Computed values

| Formula | Space group | Case | Method | Remark | Result |
|---|---|---|---|---|---|
| shorted MIM capacitor with a wurtzite Al₀.₆₇Sc₀.₃₃N(0001) dielectric and Mo(110) electrodes | - | 8 cation planes thick, ordered alloy with zigzag chains of the rarer cation, bcc Mo strained to fit the film, abrupt single-domain model, with Pt in place of the metal of the electrode's first plane at its top interface, polarized away from the top interface, planes counted from the interface that the polarization points away from | r2SCAN+rVV10 | not checked against measurements; an electrode reconstructed | Fermi-level density of states of cation layer 1 0.016 per eV per cation; Fermi-level density of states of cation layer 2 0.0038 per eV per cation; Fermi-level density of states of cation layer 3 0.00046 per eV per cation; Fermi-level density of states of cation layer 4 0.00013 per eV per cation; Fermi-level density of states of cation layer 5 0.00028 per eV per cation; Fermi-level density of states of cation layer 6 0.0014 per eV per cation |
| interstitial O in amorphous In-Ga-Zn oxide (In:Ga:Zn = 4:1:1) | - | at a site where it rests at charge 0 as a peroxide ion, with O bonded to Zn at 2.08 Å, In at 2.16 Å, and O bonded to In at 2.18 Å, In at 2.31 Å, Zn at 2.36 Å, Fermi level at the conduction band minimum, against ½O2 | DD-PBE0 | a learned potential made the glass; not checked against measurements, and a related check on crystals missed; one site in one model | defect formation energy E^f[X^q] for q = -2 -1.15 eV |
| Si–N bond-breaking reaction of Si(NHSiH₃)(NH₂)₂-NH₂ (a cluster representing silicon nitride) with F⁻ and NH₄⁺ in water | - | 3 further explicit waters, etchant at 1 mol/L, its parts already together, an alternative to the lowest path found, associative path | ωB97M-V/C-PCM//B3LYP-D4 | this method missed its lab check; ωB97M-V's Si-N barriers are far below those from measured etch rates | free energy of activation ΔG_act (25 °C, max. rise from reactants or any prior minimum) 45.1 kJ mol⁻¹ |
| self-trapped holes (a peroxide at charge +2) in amorphous In-Ga-Zn oxide (In:Ga:Zn = 5:1:3) | - | on atoms within a few Å of an O site at the top of the valence band, originally bonded to Zn at 1.89 Å, In at 2.07 Å, In at 2.24 Å, In at 2.24 Å, Fermi level at the conduction band minimum, against the perfect film | DFT (r2SCAN) | a learned potential made the glass; not checked against measurements, and a related check on crystals missed; one site in one model; the holes would rather be in the valence band | defect formation energy E^f[X^q] for q = +2 2.11 eV |
| a-SiO₂ with 1.4 free OH/nm² | - | one impact of a neutral 35 eV Ar atom, incident along the normal, on a line that passes 0.34 Å from O 0.6 Å below the top and 1.46 Å from Si 1.2 Å below the top, slab at 0 K | r2SCAN molecular dynamics | the total energy wasn't well conserved; one trajectory, not a mean; a learned potential made the glass | total kinetic energy of the atoms remaining at the end of the 347 fs trajectory 10.18 eV; net potential energy gained by the end of the 347 fs simulation 11.96 eV; heat carried away to the surrounding material via damping during the entire 347 fs simulation 13.74 eV |
| BN | F-43m | C on B's site next to C on N's site, charge +1, spin 1/2, about Cs symmetry, nucleus: N with 4 B at 1.54 to 1.59 Å, 2.59 Å from the atom with the most spin, mean of 2 alike | hybrid DFT (HSE06) | - | N_p↑ − N_p↓ in the atom's PAW sphere 0.041 electrons |
| Al₂O₃ film on the As-terminated In₀.₅Ga₀.₅As(001) substrate | - | As dangling bond (backed by one As, one Ga and one In) with O in place of the As (charge 0; 1.5 Å into the In0.5Ga0.5As from the interface; nearest its centre are O at 0.0 Å, As at 1.8 Å and In at 2.1 Å) in a stack | PBEsol on HSE06 geometries | atoms' shifts narrowly missed their lab check; one small model of the interface; the alloy is an ordered stand-in | defect-induced initial-state As 3d core-level shift for one atom 3.6 Å from the defect center 0.11 eV; defect-induced initial-state As 3d core-level shift for one atom 3.9 Å from the defect center -0.08 eV; defect-induced initial-state In 3d core-level shift for one atom 3.9 Å from the defect center -0.02 eV; defect-induced initial-state O 1s core-level shift for one atom 4.2 Å from the defect center -0.03 eV; defect-induced initial-state As 3d core-level shift for one atom 4.3 Å from the defect center 0.03 eV; defect-induced initial-state O 1s core-level shift for one atom 4.4 Å from the defect center -0.02 eV |
| AlH(CH3)2 adsorbed on Al-terminated γ-TiAl(110) precovered with 7.3 I per nm² | - | 1.37 nm² cell | rev-vdW-DF2 | the layer has a lower arrangement that the search missed; the search may have missed a lower arrangement of the layer; may include a further rebuilding of the surface; a rough estimate, and no saddle; the path's top lies elsewhere | penetration barrier through the adlayer, relative to the gas-phase molecule 0.40 eV |